Simulation summary

r2SCAN meta-GGA gives V<sub>2</sub>NbMo<sub>2</sub>C<sub>5</sub> (space group I4/mmm, no. 139) a density of states within about 0.2 eV of the Fermi level of 0.508 states/eV per atom.

r2SCAN meta-GGA predicts that a two-dimensional structure of TiTe<sub>2</sub> (titanium ditelluride) (remark: doubtful) has a density of states within about 0.2 eV of the Fermi level of 0.372 states/eV per atom.

LAK predicts that Ti<sub>2</sub>Al<sub>3</sub> (space group R-3m, no. 166) has a density of states within about 0.2 eV of the Fermi level of 0.922 states/eV per atom.

DFT-LDA gives ordered GaP<sub>0.5</sub>Sb<sub>0.5</sub> (space group P3m1, no. 156) a density of states within about 0.2 eV of the Fermi level of 0.064 states/eV per atom.

DFT (PBE) predicts that ordered Sn<sub>2.5</sub>Si<sub>0.5</sub>Pb<sub>2</sub> (space group R3m, no. 160) has a density of states within about 0.2 eV of the Fermi level of 0.231 states/eV per atom.

PBE+D3(BJ) predicts that TaMoS<sub>4</sub> (space group Pm, no. 6) ((001)-plane biaxial strain: -2.4%) has a density of states within about 0.2 eV of the Fermi level of 0.476 states/eV per atom, an energy relative to the unstrained cell of 18.31 meV/atom and a mean in-plane stress, positive in tension of -6.847 GPa.

r2SCAN meta-GGA gives ZnTe (zinc telluride) (space group P6<sub>3</sub>/mmc, no. 194) a density of states within about 0.2 eV of the Fermi level of 0.237 states/eV per atom and a mean Fermi velocity of 4.971 10⁵ m/s.

DFT-LDA predicts that MnTiAsBi (space group P3m1, no. 156) has a density of states within about 0.2 eV of the Fermi level of 0.732 states/eV per atom, a mean Fermi velocity of 3.352 10⁵ m/s, a spin polarisation near the Fermi level of 0.84 % and a largest spin moment on one atom of 3.721 μB.

r2SCAN meta-GGA gives VTaTiC<sub>3</sub> (space group P3m1, no. 156) a density of states within about 0.2 eV of the Fermi level of 0.309 states/eV per atom.

optB86b-vdW gives IrCu<sub>5</sub> (space group R-3m, no. 166) (P = 1.5 GPa) a density of states within about 0.2 eV of the Fermi level of 0.594 states/eV per atom.

DFT (PBEsol) gives PtPd<sub>3</sub>SiGe<sub>3</sub> (space group Pm, no. 6) a density of states within about 0.2 eV of the Fermi level of 0.266 states/eV per atom.

rev-vdW-DF2 gives LaRhGe<sub>3</sub> (space group I4mm, no. 107) a density of states within about 0.2 eV of the Fermi level of 0.326 states/eV per atom.

DFT (PBEsol) predicts that ordered Ba<sub>0.5</sub>Sr<sub>0.5</sub>NbO<sub>3</sub> (space group P4/mmm, no. 123) (P = 10 GPa) has a density of states within about 0.2 eV of the Fermi level of 0.235 states/eV per atom.

DFT-LDA gives Co<sub>2</sub>NiSi<sub>6</sub> (space group Immm, no. 71) a density of states within about 0.2 eV of the Fermi level of 0.245 states/eV per atom.

In experiments on Ir (Fm-3m), the shear modulus is 209 GPa (polycrystal, 298 K), the Young's modulus is 520 GPa (291 K), the C11 is 599.47 GPa (single crystal, 298 K) and the C12 is 242 GPa (fcc, 298 K). DFT (PBEsol) predicts that fcc Ir (space group Fm-3m) has a density of states within about 0.2 eV of the Fermi level of 0.895 states/eV per atom, a mean Fermi velocity of 8.080 10⁵ m/s, a shear modulus (Hill average) of 243.8 GPa, a Young's modulus (Hill average) of 604.5 GPa, an elastic constant C11 of 642.8 GPa and an elastic constant C12 of 259.9 GPa.

r2SCAN meta-GGA predicts that Ti<sub>2</sub>CN (space group Pmm2, no. 25) ((100)-plane biaxial strain: +1.2%) has a density of states within about 0.2 eV of the Fermi level of 0.639 states/eV per atom, a mean Fermi velocity of 2.434 10⁵ m/s, an energy relative to the unstrained cell of 4.855 meV/atom and a mean in-plane stress, positive in tension of 6.341 GPa.

DFT (PBEsol) predicts that BaSnNb2O6 (space group P4/mmm) has a density of states within about 0.2 eV of the Fermi level of 0.305 states/eV per atom.

DFT-LDA gives YGa<sub>2</sub> (space group P6/mmm, no. 191) a density of states within about 0.2 eV of the Fermi level of 0.436 states/eV per atom and a mean Fermi velocity of 6.101 10⁵ m/s.

r2SCAN meta-GGA gives ZrMoCN (space group P3m1, no. 156) (under +4.5% shear between [0001] and [11-20]) a density of states within about 0.2 eV of the Fermi level of 0.680 states/eV per atom and a mean Fermi velocity of 3.293 10⁵ m/s.

DFT-LDA predicts that ordered MnS<sub>0.5</sub>Se<sub>0.5</sub> (space group P4mm, no. 99) has a density of states within about 0.2 eV of the Fermi level of 0.571 states/eV per atom, a mean Fermi velocity of 2.817 10⁵ m/s, a spin polarisation near the Fermi level of 3.95 % and a largest spin moment on one atom of 1.474 μB.

DFT (PBEsol) predicts that AuCuSn<sub>2</sub> (space group P-3m1, no. 164) has a density of states within about 0.2 eV of the Fermi level of 0.321 states/eV per atom and a mean Fermi velocity of 11.36 10⁵ m/s.

DFT (PBEsol) predicts that Zr<sub>5</sub>Al<sub>2</sub>C<sub>3</sub> (space group R-3m, no. 166) ((0001)-plane biaxial strain: -3%) has a density of states within about 0.2 eV of the Fermi level of 0.341 states/eV per atom, an energy relative to the unstrained cell of 32.82 meV/atom and a mean in-plane stress, positive in tension of -11.02 GPa.

DFT (PBEsol) gives CoFe (space group R-3m, no. 166) (remark: doubtful) a density of states within about 0.2 eV of the Fermi level of 1.271 states/eV per atom and a spin polarisation near the Fermi level of -33.27 %.

DFT (PBE) gives Pd5InSn (space group R3m) a density of states within about 0.2 eV of the Fermi level of 0.508 states/eV per atom.

r2SCAN meta-GGA gives rhombohedral antimony (space group R-3m, no. 166) (remark: doubtful) a density of states within about 0.2 eV of the Fermi level of 0.058 states/eV per atom.

PBE+D3(BJ) gives VSSe (space group P-6m2, no. 187) a density of states within about 0.2 eV of the Fermi level of 0.510 states/eV per atom, a spin polarisation near the Fermi level of -26.10 % and a largest spin moment on one atom of 0.760 μB.

rev-vdW-DF2 gives FePdAsCl (space group Pmm2, no. 25) a density of states within about 0.2 eV of the Fermi level of 0.858 states/eV per atom, a mean Fermi velocity of 1.968 10⁵ m/s, a spin polarisation near the Fermi level of -40.65 % and a largest spin moment on one atom of 2.767 μB.

MS2 predicts that AuAg<sub>2</sub>Sn<sub>3</sub> (space group Fmm2, no. 42) (under uniaxial strain of -3% in the [100] direction) has a density of states within about 0.2 eV of the Fermi level of 0.332 states/eV per atom, an energy relative to the unstrained cell of 6.406 meV/atom and a uniaxial stress, positive in tension of -3.361 GPa.

rev-vdW-DF2 predicts that MoRu (space group P-6m2, no. 187) ((0001)-plane biaxial strain: -3.6%) has a density of states within about 0.2 eV of the Fermi level of 0.759 states/eV per atom and a mean Fermi velocity of 6.137 10⁵ m/s.

DFT (PBEsol) predicts that GaSb (gallium antimonide) (space group Pm-3m, no. 221) has a density of states within about 0.2 eV of the Fermi level of 0.528 states/eV per atom.

DFT (PBE) gives ZrMoS<sub>2</sub> (space group Pmm2, no. 25) a density of states within about 0.2 eV of the Fermi level of 0.591 states/eV per atom and a mean Fermi velocity of 4.006 10⁵ m/s.

rSCAN predicts that CeNi<sub>2</sub>B<sub>2</sub>C (cerium nickel borocarbide) (space group I4/mmm, no. 139) has a density of states within about 0.2 eV of the Fermi level of 0.896 states/eV per atom.